DFT results

## GaB3N2Sb2 [Imm2]
r2SCAN+D3(BJ) results
density: 4.704 g/cm³
mean distance to the nearest neighbour: 1.969 Å
lattice constant a: 2.902 Å
lattice constant b: 18.76 Å
lattice constant c: 4.845 Å
mean distance from the Sb site to its 3 nearest neighbours: 2.428 Å

## Ba2Sb3AsBi2 [P1]
r²SCAN results
density: 6.487 g/cm³
mean distance to the nearest neighbour: 2.931 Å
lattice constant a: 5.416 Å
lattice constant b: 7.797 Å
lattice constant c: 8.022 Å
mean distance from As to its 2 nearest neighbours: 2.697 Å

## W2TiSe4Te2 [P3m1]
r2SCAN+rVV10 results
density: 7.847 g/cm³
mean distance to the nearest neighbour: 2.610 Å
lattice constant a: 3.398 Å
lattice constant c: 20.88 Å
mean distance from the Ti site to its 6 nearest neighbours: 2.728 Å

## Ga2N3Sc [#44]
r²SCAN results
density: 5.041 g/cm³
mean distance to the nearest neighbour: 1.976 Å
lattice constant a: 3.271 Å
lattice constant b: 9.869 Å
lattice constant c: 4.620 Å
mean distance from the Ga site to its 4 nearest neighbours: 1.967 Å

## Co4Fe3Mn [#229]
r²SCAN results
density: 8.276 g/cm³
mean distance to the nearest neighbour: 2.462 Å
lattice constant a: 5.686 Å
mean distance from Fe to its 8 nearest neighbours: 2.462 Å
mean distance from Mn to its 8 nearest neighbours: 2.462 Å

## Hf2Sc9Zr [#71]
r²SCAN results
density: 4.932 g/cm³
mean distance to the nearest neighbour: 3.217 Å
lattice constant a: 4.599 Å
lattice constant b: 9.040 Å
lattice constant c: 13.81 Å
mean distance from Zr to its 12 nearest neighbours: 3.241 Å

## MgO4Ti2 [#227], +1% biaxial strain in the (110) plane
r²SCAN results
density: 4.008 g/cm³
mean distance to the nearest neighbour: 1.986 Å
shortest distance from O to its first shell of neighbours: 1.960 Å
longest distance from O to its first shell of neighbours: 2.056 Å
strain normal to the (110) plane: -1.035 %
measured: unstrained MgO4Ti2 (spinel, Fd-3m): density = 4.05 g/cm³ (pycnometry)

## Ti3In [P4/mmm]
r²SCAN results
density: 5.908 g/cm³
mean distance to the nearest neighbour: 2.836 Å
lattice constant a: 3.286 Å
lattice constant c: 6.729 Å
mean distance from the Ti site to its first shell of neighbours: 2.952 Å

## In2Mg2Se5 [#164]
r2SCAN+D3(BJ) results
density: 4.881 g/cm³
mean distance to the nearest neighbour: 2.596 Å
lattice constant a: 4.013 Å
lattice constant c: 16.42 Å
mean distance from the In site to its 4 nearest neighbours: 2.595 Å

## In3GaSb4 [R3m]
r²SCAN results
density: 5.559 g/cm³
mean distance to the nearest neighbour: 2.768 Å
lattice constant a: 4.563 Å
lattice constant c: 44.78 Å
mean distance from the Sb site to its 4 nearest neighbours: 2.797 Å

## IrNbNiPt [#47]
r²SCAN results
density: 15.66 g/cm³
mean distance to the nearest neighbour: 2.685 Å
lattice constant a: 3.781 Å
lattice constant b: 3.814 Å
lattice constant c: 3.961 Å
mean distance from the Nb site to its 12 nearest neighbours: 2.724 Å

## Hf2S5SeZr [#8]
r²SCAN results
density: 5.417 g/cm³
mean distance to the nearest neighbour: 2.542 Å
lattice constant a: 18.92 Å
lattice constant b: 3.709 Å
lattice constant c: 6.009 Å
β of the conventional cell: 91.77 °

## Ta2Ti2MoP5 [P-6m2]
r²SCAN results
density: 7.601 g/cm³
mean distance to the nearest neighbour: 2.495 Å
lattice constant a: 3.313 Å
lattice constant c: 16.28 Å
mean distance from the Ti site to its 6 nearest neighbours: 2.520 Å

## CuInSe3Zr [#11]
r²SCAN results
density: 5.718 g/cm³
mean distance to the nearest neighbour: 2.652 Å
lattice constant a: 8.728 Å
lattice constant b: 3.862 Å
lattice constant c: 9.295 Å
β of the conventional cell: 110.1 °

## CTiY [#129]
r²SCAN results
density: 4.652 g/cm³
mean distance to the nearest neighbour: 2.133 Å
lattice constant a: 3.565 Å
lattice constant c: 8.357 Å
mean distance from the C site to its 6 nearest neighbours: 2.446 Å

## CdZn5S4Te2 [Cm]
HSE06 results
density: 4.803 g/cm³
mean distance to the nearest neighbour: 2.423 Å
lattice constant a: 15.04 Å
lattice constant b: 4.067 Å
lattice constant c: 9.663 Å
β of the conventional cell: 105.7 °

## As4Mg2SiSn [#82]
r²SCAN results
density: 4.034 g/cm³
mean distance to the nearest neighbour: 2.457 Å
lattice constant a: 5.994 Å
lattice constant c: 11.35 Å
mean distance from the Mg site to its 4 nearest neighbours: 2.621 Å

## AuCdCuGeS3Te [#1]
r²SCAN results
density: 5.993 g/cm³
mean distance to the nearest neighbour: 2.357 Å
lattice constant a: 5.816 Å
lattice constant b: 5.827 Å
lattice constant c: 6.743 Å
mean distance from Cu to its 4 nearest neighbours: 2.375 Å

## KNaSi2Tl2 [#99]
r²SCAN results
density: 5.174 g/cm³
mean distance to the nearest neighbour: 3.046 Å
lattice constant a: 4.657 Å
lattice constant c: 7.800 Å
mean distance from the Tl site to its 4 nearest neighbours: 2.884 Å

## Pb4Ge2SeTe5 [P3m1]
PBEsol results
density: 7.814 g/cm³
mean distance to the nearest neighbour: 3.039 Å
lattice constant a: 4.371 Å
lattice constant c: 21.72 Å
mean distance from the Ge site to its 6 nearest neighbours: 2.965 Å

## Al2O6PbSn [#38]
r²SCAN results
density: 6.995 g/cm³
mean distance to the nearest neighbour: 1.911 Å
lattice constant a: 3.410 Å
lattice constant b: 7.416 Å
mean distance from Al to its 5 nearest neighbours: 1.859 Å

## CrHfMo3Zr [#160]
r²SCAN results
density: 9.770 g/cm³
mean distance to the nearest neighbour: 2.761 Å
mean distance from Hf to its 16 nearest neighbours: 3.126 Å
mean distance from Zr to its 16 nearest neighbours: 3.126 Å

## La2In3AgS8 [Imm2]
r²SCAN results
density: 4.519 g/cm³
mean distance to the nearest neighbour: 2.586 Å
lattice constant a: 7.938 Å
lattice constant b: 8.147 Å
lattice constant c: 11.21 Å
mean distance from La to its 4 nearest neighbours: 2.834 Å

## CuO [#154]
r2SCAN+D3(BJ) results
density: 7.199 g/cm³
mean distance to the nearest neighbour: 1.956 Å
lattice constant a: 2.957 Å
lattice constant c: 7.268 Å
mean distance from the Cu site to its 2 nearest neighbours: 1.956 Å
measured: CuO (monoclinic, C2/c): density = 6.45 g/cm³ (293 K)

## GeSn3Ta4 [#65]
r²SCAN results
density: 12.57 g/cm³
mean distance to the nearest neighbour: 2.812 Å
lattice constant a: 7.502 Å
lattice constant b: 8.498 Å
lattice constant c: 4.778 Å
mean distance from the Ta site to its 4 nearest neighbours: 2.818 Å

## AsMn3Pt [#115]
PBEsol results
density: 8.214 g/cm³
mean distance to the nearest neighbour: 2.413 Å
lattice constant a: 3.925 Å
lattice constant c: 5.705 Å
mean distance from the As site to its 6 nearest neighbours: 2.516 Å

## Cu2Ti5W [#139]
r²SCAN results
density: 7.441 g/cm³
mean distance to the nearest neighbour: 2.696 Å
lattice constant a: 4.422 Å
lattice constant c: 12.56 Å
mean distance from the Cu site to its 14 nearest neighbours: 2.882 Å

## Ag8Cr [#139]
r²SCAN results
density: 9.807 g/cm³
mean distance to the nearest neighbour: 2.886 Å
lattice constant a: 8.694 Å
lattice constant c: 4.099 Å
mean distance from the Ag site to its 12 nearest neighbours: 2.899 Å

## NbTa4W [#12]
r²SCAN results
density: 15.71 g/cm³
mean distance to the nearest neighbour: 2.800 Å
lattice constant a: 10.39 Å
lattice constant b: 3.264 Å
lattice constant c: 6.578 Å
β of the conventional cell: 108.5 °

## ZrAuAl2 [P4/mmm]
r²SCAN results
density: 8.174 g/cm³
mean distance to the nearest neighbour: 2.885 Å
lattice constant a: 4.181 Å
lattice constant c: 3.976 Å
mean distance from the Al site to its 12 nearest neighbours: 2.909 Å

## CdNi6Ta [#123]
r²SCAN results
density: 10.98 g/cm³
mean distance to the nearest neighbour: 2.549 Å
lattice constant a: 3.660 Å
lattice constant c: 7.289 Å
mean distance from the Cd site to its 12 nearest neighbours: 2.616 Å

## MgSn2 [C2/m]
r²SCAN results
density: 5.754 g/cm³
mean distance to the nearest neighbour: 3.126 Å
lattice constant a: 5.701 Å
lattice constant b: 3.401 Å
lattice constant c: 7.845 Å
β of the conventional cell: 96.75 °